Calculated properties

When interstitial C in monoclinic HfO2 (space group P21/c) (charge +1, spin 1/2, about C1 symmetry, nucleus: Hf with 7 O at 2.07 to 2.22 Å and 1 C at 2.39 Å, 2.39 Å from the atom with the most spin) is calculated with r²SCAN on HSE06 geometries, the net spin on the atom (in its Voronoi cell) is 0.077 electrons. We ran DD-PBE0 on HSE06 geometries on Si-site Pt (PtSi) in β-silicon nitride (space group P63/m) (charge -3, spin 1/2, about C1 symmetry, nucleus: Si with 4 N at 1.66 to 1.77 Å, 3.26 Å from the atom with the most spin) and found that its net spin on the atom (in its Voronoi cell) is 0.007 electrons.